DFT results

Within r²SCAN+rVV10, W 4-atom cluster supported on TiN(111) with a complete F layer occupying the next layer of N sites (most favorable adsorption geometry found, cluster unreacted with the surface) (remark: this method missed its lab check; a larger cell may hold a lower, longer shape; rests on an intact structure that is metastable against reacting with the surface; a lower structure may have been missed; an idealized termination) is found to have a binding energy per atom against isolated adatoms (positive if bound) of 3.48 eV, an energy to detach one atom as an isolated adatom of 5.31 eV, an energy per atom relative to the bulk metal of 4.65 eV, a binding energy per atom against free atoms (positive if bound) of 3.70 eV and an energy to split into adsorbed clusters of 2 and 2 atoms of 6.22 eV.
a cluster of 5 Rh atoms on the bare (010) surface of α-MoO$_3$ (most favorable adsorption geometry found, cluster unreacted with the surface) was studied in GGA-PBEsol (remark: the same calculation in r2SCAN+rVV10 missed its lab check; an atom lies within the surface), where its binding energy per atom against isolated adatoms (positive if bound) equals 0.58 eV, its energy to detach one atom as an isolated adatom equals 0.79 eV, its energy per atom relative to the bulk metal equals 1.87 eV, its binding energy per atom against free atoms (positive if bound) equals 4.80 eV and its energy to split into adsorbed clusters of 3 and 2 atoms equals 1.01 eV.
cluster of 5 Ni atoms on Co(0001) (most favorable adsorption geometry found, cluster unreacted with the surface) was studied in RPBE (remark: the same calculation in r2SCAN+rVV10 missed its lab check), where its binding energy per atom against isolated adatoms (positive if bound) equals 0.40 eV, its energy to detach one atom as an isolated adatom equals 0.69 eV, its energy per atom relative to the bulk metal equals 0.46 eV, its binding energy per atom against free atoms (positive if bound) equals 3.68 eV and its energy to split into adsorbed clusters of 3 and 2 atoms equals 0.91 eV.
cluster of 2 Ag atoms on Pt(111) (most favorable adsorption geometry found, cluster unreacted with the surface) was studied in RPBE (remark: the same calculation in r2SCAN+rVV10 missed its lab check), where its binding energy per atom against isolated adatoms (positive if bound) equals -0.01 eV, its energy to detach one atom as an isolated adatom equals -0.03 eV, its energy per atom relative to the bulk metal equals -0.08 eV and its binding energy per atom against free atoms (positive if bound) equals 2.10 eV.
Within r²SCAN+rVV10, 6-atom Mo nanocluster on adsorbate-free beta-Si$_3$N$_4$(0001) (most favorable adsorption geometry found, cluster unreacted with the surface) (remark: this method missed its lab check; the surface is metastable, as it has a lower form; the flat form isn't level) is found to have a binding energy per atom against isolated adatoms (positive if bound) of -0.20 eV, an energy per atom relative to the bulk metal of 1.08 eV, a binding energy per atom against free atoms (positive if bound) of 4.91 eV, an energy to split into adsorbed clusters of 4 and 2 atoms of -0.92 eV and an energy to split into adsorbed clusters of 3 and 3 atoms of -1.46 eV.
a 6-atom Mo cluster on monolayer MoTe2 (lowest form found, unreacted with the surface) was studied in r²SCAN+rVV10 (remark: this method missed its lab check; an atom lies within the surface; includes the cost of raising sunken adatoms to the surface; rests on an intact structure that is metastable against reacting with the surface), where its binding energy per atom against isolated adatoms (positive if bound) equals 0.01 eV and its energy to detach one atom as an isolated adatom equals 1.14 eV.
Within r²SCAN+rVV10, W2/W(110) (most favorable adsorption geometry found, cluster unreacted with the surface) (remark: this method missed its lab check) is found to have a binding energy per atom against isolated adatoms (positive if bound) of 0.11 eV, an energy to detach one atom as an isolated adatom of 0.23 eV, an energy per atom relative to the bulk metal of 1.34 eV and a binding energy per atom against free atoms (positive if bound) of 7.01 eV.
Within r²SCAN+rVV10, cluster of 2 Sb atoms on Ti(0001) (most favorable adsorption geometry found, cluster unreacted with the surface) (remark: this method missed its lab check; the slab's magnetism may be an artefact; a cluster fell apart in this method) is found to have a binding energy per atom against isolated adatoms (positive if bound) of -0.08 eV, an energy to detach one atom as an isolated adatom of -0.16 eV and a binding energy per atom against free atoms (positive if bound) of 4.46 eV.